| Compound | Case | Method | Remark | Result |
|---|---|---|---|---|
| near-interface Al_Zn plus H in an a-Al₂O₃/a-InGaZn₄O₇ stack | 0.1 Å deep in a-InGaZn₄O₇, measured from interface 1 | TASK | one site in one model; a metastable level in HSE06; the glass itself may hold the carrier; the passivant doesn't stay bonded at the defect; the same calculation in HSE06 missed its lab check | (+1/0) charge transition level above the a-InGaZn₄O₇ VBM 0.41 eV |
| oxygen vacancy near the a-HfO₂/a-InGaZn₄O₇ interface | 2.7 Å deep in a-InGaZn₄O₇, measured from interface 1 | HSE06 | one site in one model; one charge is only metastable; the glass itself may hold the carrier; includes a wider rearrangement of the stack; a lower structure may be missing; this method missed its lab check | (+2/0) charge transition level above the a-InGaZn₄O₇ VBM 2.89 eV |